Computed values

The reaction NMe3 → C3H8N* + H* (by C-H scission; NMe3 = trimethylamine) on bare tungsten(110) (supercell area of 1.13 nm²) was studied in RPBE//r2SCAN+rVV10 (remark: not checked against measurements), where its reaction energy (from the separated reactants to the adsorbed products, with the surface annealed) equals -0.73 eV.
Within optB88-vdW//rev-vdW-DF2, the reaction HCN* → CN* + H* on Cu(111) (remark: not checked against measurements) is found to have a reaction energy (each species adsorbed separately) of -0.28 eV.
Within rev-vdW-DF2//r2SCAN+rVV10, the etch step Cl2(g) → Cl (near the surface, with no covalent bond to it) + Cl (on a further Si), with none of the surface's bonds parted (the first reaction of Cl2 near the Si-Ge back bond of (*Ge)SiCl3; once the site has reacted with 2 Cl2; Ge in place of two of the site's Si neighbours) on silicon (100)-(2×1) with a single chlorine on each dimer atom (cell area 1.18 nm²) (remark: not checked against measurements; includes the strain of a crowded layer; the product is barely a minimum) is found to have a reaction energy (from the separated reactants to the product) of 0.96 eV.
Within optB88-vdW//rev-vdW-DF2, the reaction Ti(N(CH3)2)Cl* → Ti(N(CH3)2)* + Cl* on N/Ti-terminated TiN(100) (remark: this method puts whole depositions too far uphill) is found to have a reaction energy (each species adsorbed separately) of 1.56 eV.
Within r2SCAN+rVV10//rev-vdW-DF2, Ti(CH$_{2}$)(CH$_{3}$)* → Ti(CH$_{3}$)* + CH$_{2}$* on Al-terminated Al$_{3}$Ti(110) (remark: this method puts whole depositions too far uphill; may include the slab's own magnetism) is found to have a reaction energy (each species adsorbed separately) of 0.56 eV.
The reaction O-H* + HfI4 → O-HfI3* + HI on amorphous HfO$_{2}$ with 6.7 OH per 100 Å² of surface (supercell area of 1.19 nm²) was studied in HSE06-D3(BJ)//r2SCAN+rVV10 (remark: not checked against measurements; one patch of a glass that a learned potential made), where its reaction energy (from the separated reactants to the adsorbed products) equals -2.93 eV, its reaction energy (from the separated reactants to the separated products) equals -2.25 eV and its desorption energy of the gaseous product equals 0.69 eV.
the splitting of adsorbed SiHOH into adsorbed SiOH and one hydrogen adatom on the silicon-terminated (10$\bar{1}$1) plane of hexagonal MoSi$_{2}$ was studied in r2SCAN+rVV10//rev-vdW-DF2 (remark: not checked against measurements), where its reaction energy (each species adsorbed separately) equals -0.36 eV.
Within PBE0-D3(BJ) on r2SCAN+rVV10 geometries, the reaction Al-N + HCl → Al-Cl + H-N of one molecule with one Al-N bond in non-crystalline AlN (for a single typical 1.89 Å bond, target Al 4-fold coordinated by N, leaving N 4-fold by Al at 100°, 121° and 122° to the bond) (remark: the same calculation in r2SCAN+rVV10 missed its lab check on reaction energies; a learned potential made the glass; other bonds change too; the search is unsure in glasses with a metal; the molecule falls apart with no barrier; the attacked bond doesn't fully break) is found to have a reaction energy (from the free gas and the empty glass, negative if favourable) of 2.02 eV.
The reaction Si-C + HBr → Si-Br + H-C of one molecule with one Si-C bond in non-crystalline SiBCN with 8 atom % H (represented by Si$_{28}$B$_{24}$N$_{54}$C$_{8}$H$_{10}$) (search over bonds of this kind, lowest result) was studied in r2SCAN on r2SCAN+rVV10 geometries (remark: the same calculation in r2SCAN+rVV10 missed its lab check on reaction energies; the glass is a bond-switching model; this glass's gap and easiest reactions may be those of defects; the attacked bond doesn't fully break), where its reaction energy (from the free gas and the empty glass, negative if favourable) equals -2.30 eV.
the elementary step CH$_{3}$C(C)CHC(CH$_{3}$)CH$_{2}$O* + O* → CH$_{3}$C(C)CHC(CH$_{3}$)CHO* + OH* on Ru(0001) was studied in optB88-vdW//rev-vdW-DF2 (remark: not checked against measurements), where its reaction energy (each species adsorbed separately) equals 0.42 eV.
Within RPBE//rev-vdW-DF2, cleavage of oxygen from surface-bound MoOBr$_{4}$, with MoBr$_{4}$ and O both staying adsorbed, on Mo$_{3}$Si(110) terminated by silicon (remark: this method puts whole depositions too far uphill) is found to have a reaction energy (each species adsorbed separately) of -0.20 eV.
Within rev-vdW-DF2, the reaction SiF3* → SiF2* + F* on Mo(321) (remark: not checked against measurements) is found to have a reaction energy (each species adsorbed separately) of -0.66 eV.
the reaction Mo(NH3)(PF3)* → Mo(NH2)(PF3)* + H* on Mo/N-terminated β-Mo2N(001) was studied in optB88-vdW//rev-vdW-DF2 (remark: this method puts whole depositions too far uphill), where its reaction energy (each species adsorbed separately) equals -1.02 eV.
Within RPBE//rev-vdW-DF2, the bond-breaking step that turns adsorbed AlH(CH$_{3}$)$_{2}$Br into adsorbed Al(CH$_{3}$)$_{2}$Br plus hydrogen adatom on Al/Sc-terminated Al$_{3}$Sc(111) (remark: this method puts whole depositions too far uphill) is found to have a reaction energy (each species adsorbed separately) of -0.25 eV.
Within rev-vdW-DF2, the reaction SiH* → H* + Si* on Si-terminated C54-TiSi2(111) (remark: not checked against measurements; the surface itself rearranges) is found to have a reaction energy (each species adsorbed separately) of -0.05 eV.
the reaction Ni(CH3CH(CH3)NC(CH3)NC(CH3)CH3)(iPr-amd)* → Ni(iPr-amd)* + CH3CH(CH3)NC(CH3)NC(CH3)CH3* on Al/Ni-terminated NiAl(110) (iPr-amd: N,N'-diisopropylacetamidinate) was studied in r2SCAN+rVV10//rev-vdW-DF2 (remark: this method puts whole depositions too far uphill), where its reaction energy (each species adsorbed separately) equals -0.30 eV.